{"compound": "complex formation in aqueous solution according to [Ag(H₂O)₅]⁺ + C₂H₈N₂ ⇄ [Ag(C₂H₈N₂)(H₂O)₂]⁺ + 3 H₂O", "system": "ligand, in any protonation state: ethylenediamine", "method": "r2SCAN-D4/SMD//B3LYP-D4 with no outer waters", "remark": "the same calculation in ωB97M-V/SMD missed its lab check; the method's mean absolute error on like measurements is 8.8 log units; a structure keeps a stray imaginary mode", "log K for binding at 25 °C": 9.3}
{"compound": "reaction Mo(N(CH3)2)2* + H* → Mo(N(CH3)2)* + HN(CH3)2* on Si-terminated Mo3Si(110)", "method": "RPBE//rev-vdW-DF2", "remark": "the saddle is only one stage's, and another may be higher; DFT didn't follow the whole path", "activation barrier with respect to the separately adsorbed reactants [eV]": 0.85}
{"compound": "bare WC(0001), ending in W", "system": "reaction Hf(NMe2)4 → Hf(NMe2)3* + NMe2* (Hf(NMe2)4 = tetrakis(dimethylamido)hafnium), 0.88 nm² surface unit cell, gas-phase pressure of 10 Pa", "method": "transition-state theory on optB88-vdW//r2SCAN+rVV10", "remark": "r2SCAN+rVV10 missed its lab check on sticking probabilities; crowded by its periodic images; with estimated vibrations", "log10 of the forward rate constant from the adsorbed state (s⁻¹) at 250 °C": 4.4}
{"compound": "fifth transition state in the aqueous cleavage of the Si-N bond of Si(NHSiH3)2F-NHSiH3 (a cluster model of silicon nitride) by HF with H3PO4", "system": "3 further explicit waters, etchant at 1 mol/L, its parts already together, associative path; at this point: Si-N breaks", "method": "B3LYP-D4/C-PCM", "length of the Si–N bond to the leaving group [Å]": 2.924, "imaginary-mode frequency νi (magnitude) [1/cm]": 130}
{"compound": "gaseous V(O)H3", "system": "name: trihydridooxovanadium", "method": "CCSD(T)//ωB97X-D3(BJ)", "remark": "not checked against measurements", "EA (vertical) [eV]": 1.64, "EA (adiabatic) [eV]": 2.21, "vertical electron detachment energy of the anion [eV]": 2.45}
{"compound": "non-crystalline In-Zn oxide of metal composition In:Zn = 1:3", "system": "Zn atom (bonded to 4 O; 3.92 Å from the defect) at interstitial H (charge -1; as H on metal; nearest metals Zn at 1.7 Å, Zn at 1.7 Å, Zn at 2.5 Å, Zn at 2.7 Å and Zn at 2.8 Å)", "method": "DFT (r2SCAN)", "remark": "such values missed their lab check; a learned potential made the glass; usually not the lowest form at this charge", "⁶⁷Zn NQCC (C_Q) [MHz]": 14.9, "quadrupolar asymmetry": 0.61}
{"compound": "monoclinic zirconium dioxide", "space_group": "P2₁/c", "system": "Heᵢ defect, in the energetically most favorable arrangement on its migration route", "method": "DFT (PBEsol)", "remark": "not checked against measurements", "P_min (q = 0), lowest principal value of the elastic dipole tensor Pij (P > 0 for expansion) [eV]": 2.2, "intermediate eigenvalue of the elastic dipole tensor in charge state 0 (positive for lattice expansion) [eV]": 3.1, "elastic dipole tensor, max. principal value (q = 0, > 0 for expansion) [eV]": 4.5}
{"compound": "hydroxylated monoclinic HfO₂ (1̄11) facet with 2.3 terminal OH and 2.3 μ-OH groups per nm²", "system": "C atom (in C8H11O2Si; bonded to 3 H and O; one of 2 alike) of the adsorbed product of the step O-H* + SiPh(OMe)3 → O-SiPh(OMe)2* + MeOH, coverage = 0.76/nm2", "method": "HSE06 ΔSCF on r2SCAN+rVV10 geometries", "remark": "its lab check passed, but had no case like this; the product may have lower forms", "carbon 1s ionisation energy referred to the adsorbate-free surface's vacuum level after calibration against a single measured line [eV]": 291.04}
{"compound": "W in place of one N atom in the top plane of the N-terminated ε-TaN(10-11) surface", "system": "W relaxes off the site", "method": "rev-vdW-DF2", "remark": "this method missed its lab check on pure metals; reference state: metastable, as a structure with a displaced host atom lies over 1 eV lower", "seg. energy (ref. like site at depth 4.8 Å, negative favors this site) [eV]": -5.23}
{"compound": "C-type yttria", "system": "Ta_Y defect, Wyckoff 24d, CN = 6 (O), d_avg = 2.28 Å", "method": "G0W0@r2SCAN + r2SCAN relaxation energies", "remark": "spin-orbit coupling matters here, and is left out; less sure for a partly filled d or f shell; the host's gap may be too narrow; not converged with the cell's size; not checked against measurements", "E(2+/0) - E_VBM [eV]": 4.94}
{"compound": "amorphous In-Ga-Zn oxide (In:Ga:Zn = 3:1:2)", "system": "In atom (neighbours O at 2.10, 2.10, 2.10, 2.13 and 2.24 Å; nearest metal Zn at 3.10 Å; 4.71 Å from the defect) at an O vacancy (charge +1; the missing O was bonded to 2 In and 1 Ga; nearest metals Ga at 1.7 Å, In at 2.1 Å, In at 2.4 Å, Ga at 3.4 Å and Zn at 3.5 Å)", "method": "LAK on r2SCAN geometries", "remark": "not checked against measurements; a learned potential made the glass; the isotropic part lacks core polarization; this form is never the stable one in HSE06", "¹¹⁵In Fermi contact hyperfine coupling [MHz]": 103, "smallest-magnitude eigenvalue of the In-115 hyperfine matrix [MHz]": 98.0, "¹¹⁵In hyperfine interaction along the principal axis of second-strongest coupling [MHz]": 98.0, "largest-magnitude eigenvalue of the In-115 hyperfine matrix [MHz]": 114}
{"compound": "reaction AlH(acac)* → Al(acac)* + H* on Al/Rh-terminated RhAl(110)", "system": "acac: acetylacetonate", "method": "optB88-vdW//rev-vdW-DF2", "remark": "the same calculation in rev-vdW-DF2 missed its lab check; an earlier saddle may be higher", "ETS − EIS, with the adsorbed reactant as initial state [eV]": 0.05}
{"compound": "the aqueous cleavage of the B-N bond of B(OH)2-NHSiH3 (a cluster model of SiBN) by F⁻", "system": "3 further explicit waters, etchant at 1 mol/L, associative path", "method": "ωB97M-V/C-PCM//B3LYP-D4", "remark": "this method missed its lab check", "free energy of the B–N bond-breaking transition state TS4 relative to the isolated reactants at 25 °C [kJ mol⁻¹]": 69.9, "Gibbs energy ΔG of the post-reactive complex relative to the reactants at infinite separation (25 °C) [kJ mol⁻¹]": 6.1}
{"compound": "4H-silicon carbide", "space_group": "P6₃mc", "system": "Bᵢ defect, spin-polarized, total moment 0 μB at charge state +1 and 1 μB at charge state 0, not the lowest-energy structure but a metastable one at charge state +1", "method": "HISS", "remark": "one charge is never the lowest (negative U); such values missed their lab check", "photon energy of vertical emission on electron capture at charge +1, if radiative [eV]": 0.93, "vertical defect-to-conduction-band transition energy, initial charge 0 [eV]": 1.96, "vertical transition energy for radiative hole capture, initial charge state 0 [eV]": 1.73, "vertical photoionization energy for hole emission from charge state +1 [eV]": 2.75}
{"compound": "amorphous In-Ga-Zn oxide (In:Ga:Zn = 2:2:1)", "system": "O atom (bonded to 1 In and 2 Ga; 3.58 Å from the defect) at interstitial H (charge -1; as a hydroxyl; nearest metals Zn at 2.5 Å, Ga at 2.5 Å, In at 2.7 Å, Ga at 2.8 Å and Ga at 2.8 Å)", "method": "DFT (r2SCAN)", "remark": "not checked against measurements; a learned potential made the glass; metals trap two of the electrons, and in HSE06 such forms are almost never as stable as charge +1; without the cell's charged background, about 0.2 eV higher per unit of positive charge; with the core hole its sign may differ", "initial-state O 1s core-level binding energy shift relative to the O average in the defect-free film [eV]": 0.54, "initial-state O 1s core-level binding energy shift relative to the same atom in the defect-free structure [eV]": -0.14}
{"compound": "low-density amorphous structure of InGaZnO₄ at 5.53 grams per cubic centimetre", "system": "O atom (neighbours Ga at 1.89 Å (which has 4 O), Ga at 1.91 Å (3 O), In at 2.12 Å (5 O); 3.04 Å from the defect) at an O vacancy (charge +1; the missing O was bonded to 1 Ga and 2 Zn; nearest metals Ga at 1.6 Å, Zn at 1.9 Å, Ga at 3.0 Å, Zn at 3.2 Å and Ga at 3.7 Å)", "method": "LAK on r2SCAN geometries", "remark": "a learned potential made the glass; this form is never the stable one in HSE06", "site-projected s spin magnetisation (PAW sphere) [electrons]": 0.005, "np↑ − np↓ within the atomic PAW sphere [electrons]": 0.051}
{"compound": "Co(C₂H₄)⁺(g) → Co(g) + C₂H₄⁺(g)", "method": "ωB97M-V//ωB97X-D3(BJ)", "remark": "not checked against measurements; unsure, as CCSD(T) disagrees", "energy change on dissociation at 0 K [eV]": 5.05}
{"compound": "Be dopant on the Al sublattice at the (101̄0)-plane 180° domain wall in wurtzite AlN", "system": "inversion boundary IDB* with zigzag structure, defect with q = -1, periodic wall area 185 Å² per defect, wall moved without bending", "method": "LDA on r2SCAN+rVV10 geometries", "remark": "not checked against measurements; uncorrected for its images' field, which can attract the wall", "barrier to the wall stepping through the defect in the more favorable direction [eV]": 5.233, "activation energy for the domain wall to step through the defect (harder direction) [eV]": 5.412, "ΔE_barrier for the DW to pass the defect, overall, easier direction [eV]": 5.940, "Ea for domain-wall motion past the defect (overall, hard direction) [eV]": 5.940}
{"compound": "Sn on W's site beside a vacancy of Se in free-standing monolayer 2H-WSe2", "method": "hybrid DFT (HSE06)", "remark": "such values missed their lab check", "E(+/0) - E_VBM [eV]": 0.13, "E_CBM - E(+/0) [eV]": 1.94, "vacuum-referenced (+1/0) charge transition level [eV]": -5.34, "E(0/−) - E_VBM [eV]": 1.00, "E_CBM - E(0/−) [eV]": 1.07, "vacuum-referenced (0/-1) charge transition level [eV]": -4.47}
{"compound": "Si–Si bond cleavage in SiH₂(SiH₃)-SiH₃ (a cluster model of silicon) via acid hydrolysis with aqueous H₃O⁺", "system": "3 more waters included explicitly, 1 mol dm⁻³ etchant, proceeds directly with no adduct", "method": "r2SCAN-D4/SMD//B3LYP-D4", "remark": "this method missed its lab check; probably too high, as the hydronium must stay beside the bond", "effective activation Gibbs energy at 25 °C (maximum rise above the lowest preceding minimum, reactants included) [kJ mol⁻¹]": 168.4, "log10 of the reaction rate per bond in 1/s from the Eyring equation at 25 °C with 1 M etchant": -16.7}
{"compound": "the reaction Ru(Cp)* + O* → Ru* + cyclo[CH(O)CHCHCHCH]* on Ru(10-15)", "method": "harmonic transition-state theory on r2SCAN+rVV10//rev-vdW-DF2", "remark": "the same calculation in rev-vdW-DF2 missed its lab check on barriers; the saddle is only one stage's, and another may be higher; the barrier may be far too high, as the path may not begin at the reactant's lowest pose; DFT didn't follow the whole path", "log10 of the forward rate constant in site⁻¹ s⁻¹ at 200 °C and unit coverages": -14.0, "log10 of the forward rate constant in site⁻¹ s⁻¹ at 300 °C and unit coverages": -9.3, "log10 of the forward rate constant in site⁻¹ s⁻¹ at 400 °C and unit coverages": -6.0, "log10 of the reverse reaction rate per site in s⁻¹ at unit coverages and 300 °C": 8.0}
{"compound": "gaseous SeO2(OH)2", "system": "name: dihydroxodioxoselenium", "method": "PBE0-D3(BJ)//ωB97X-D3(BJ)", "remark": "not checked against measurements", "vertical ionization potential [eV]": 11.85, "first adiabatic ionization energy [eV]": 11.15, "EA (vertical) [eV]": 0.21, "EA (adiabatic) [eV]": 1.81, "vertical electron detachment energy of the anion [eV]": 3.78}
{"compound": "gas-phase negative ion formation via e⁻ + POBr₂ → POBr + Br⁻", "method": "B2GP-PLYP-D3(BJ)//ωB97X-D3(BJ)", "remark": "not checked against measurements", "0 K thermochemical limit for the reaction [eV]": -2.17}
{"compound": "Ir(111), with a quarter layer of O in fcc hollows (2×2)", "system": "C atom (in C10H9Ru; bonded to H, 2 C and Ru; one of 9 alike) of the adsorbed product of the step RuCp2 → C10H9Ru* + H* (RuCp2 dissociates at a C-H bond of a ring), coverage 0.98 per nm²", "method": "r2SCAN+rVV10", "remark": "the product may have lower forms", "d(C–H) [Å]": 1.08, "shortest C–C bond length [Å]": 1.42, "longest C–C bond length [Å]": 1.43, "d(C–Ru) [Å]": 2.16, "perpendicular height above the outermost heavy atom of the adsorbate-free substrate [Å]": 3.2}
{"compound": "clean W(110)", "system": "MoOF4 adsorbed on a full inhibitor layer of (dimethylamino)trimethylsilane (bound by SiMe3(NMe2) → SiC5H14N* + ½ H2; 2.0 per nm²), A = 1.48 nm² per cell", "method": "r2SCAN+rVV10", "remark": "not checked against measurements", "molecular ΔE_ads (negative for binding) [eV]": -2.01}
{"compound": "monoclinic ZrO₂ (P21/c) with compensating vacancies on 3.12% of the O sites and 6.25 cat.% Sr successively filling adjacent cation planes perpendicular to the b axis of the polar phase", "system": "Zr₃₀Sr₂O₆₂ periodic cell, no epitaxial constraint, relaxed lattice", "method": "r2SCAN+rVV10", "remark": "not checked against measurements", "isotropic aggregate bulk modulus, (KV + KR)/2 [GPa]": 149, "shear modulus (Voigt–Reuss–Hill average) [GPa]": 82}
{"compound": "amorphous HfF4", "system": "reaction HfCl3* + F* → Hf vacancy + HfFCl3(g) at a top Hf atom (originally bonded to 6 F), 1.39 nm² cell", "method": "rev-vdW-DF2//r2SCAN+rVV10", "remark": "not checked against measurements; a state may be metastable; one site of one small amorphous model", "energy required for desorption of the etch product [eV]": 1.97}
{"compound": "gaseous (diisopropylamino)silane (SiH3(NiPr2))", "system": "C atom (bonded to 3 H and C; one of 4 alike), free molecule", "method": "HSE06 ΔSCF on r2SCAN+rVV10 geometries", "vacuum-referenced C 1s core-level binding energy calibrated against one experimental peak [eV]": 290.33, "C 1s binding energy shift relative to C bonded to 4 H in gas-phase CH₄ [eV]": -0.51}
{"compound": "RuAl", "space_group": "Pm-3m", "system": "Mg on Ru's site", "method": "LAK + defect scattering theory", "remark": "not checked against measurements", "residual resistivity per atomic percent in the dilute limit [μΩ cm per at.%]": 7.02}
{"compound": "non-crystalline In-Ga oxide of metal composition In:Ga = 1:1", "system": "In atom (neighbours O at 2.08, 2.13, 2.14, 2.17, 2.23 and 2.27 Å; nearest metal Ga at 2.98 Å; 3.66 Å from the defect) at an O vacancy (charge +2; the missing O was bonded to 2 In and 1 Ga; nearest metals In at 2.1 Å, In at 2.4 Å, Ga at 2.6 Å, Ga at 3.6 Å and In at 3.7 Å)", "method": "HSE06 on r2SCAN geometries", "remark": "such values missed their lab check, which had only other elements; a learned potential made the glass; includes a lasting rearrangement of the glass", "¹¹⁵In quadrupole coupling C_Q (eQV_zz/h) [MHz]": -149, "quadrupolar asymmetry": 0.41}
{"compound": "interfacial O in the Al(111)/Ti-TiN(111) coincidence interface (Ti-terminated TiN)", "system": "area per solute 0.90 nm², supercell with 13:12 surface cells, rotation angle 16.1°, in-plane strains in TiN of -1.7% and -1.7%", "method": "DFT (r2SCAN)", "remark": "not checked against measurements; an idealized interface, with no sites tried inside the TiN; the fracture surfaces are metastable; the conductor would break within itself first", "free-surface segregation energy from an interstitial site in bulk Al (negative if bound), solute on the Al fracture surface [eV]": -1.00}
{"compound": "Sr₂Au₆Zn₃", "space_group": "R3̄c", "system": "r2SCAN-optimized geometry", "method": "r2SCAN + SOC + Boltzmann transport with a constant relaxation time", "remark": "the same calculation in r2SCAN missed its lab check on Hall coefficients for a constant mean free path; the mean Hall coefficient's sign depends on the scattering that is assumed", "295 K ordinary Hall coeff. (low field, B along a, − for electrons, + for holes) [×10⁻¹⁰ m³/C]": -2.11, "weak-field ordinary Hall constant at 295 K for a c-axis field (positive if hole-like) [×10⁻¹⁰ m³/C]": 0.900, "direction-averaged ordinary low-field Hall coefficient RH at 295 K (negative for electrons) [×10⁻¹⁰ m³/C]": -1.11}